DFT results

formula, space group, case, functional, remark, result
MgLa3Y2, P4/mmm, -, vdW-DF-cx, doubtful: it includes the strain energy of another functional's geometry, enthalpy of formation 0.00 eV atom⁻¹
Sr₂SeH₂, P3̄m1, -, HSE06, -, a-axis lattice constant 4.304 Å; c-axis length 7.032 Å; density 3.771 g/cm3; mean nearest-neighbor separation 2.621 Å
Al₇As₃Sb₄, R3m, -, PET-MAD-S 1.6+D3(BJ) (machine-learned potential), -, compression modulus 59 GPa
Ag₂CuAu₃, C2/m, under uniaxial strain of -1.5% in the [010] direction, PBEsol, -, average DOS within approximately ±0.2 eV of the Fermi level 0.252 states/eV per atom; strain energy per atom 0.371 meV/atom; uniaxial stress (tension positive) -0.493 GPa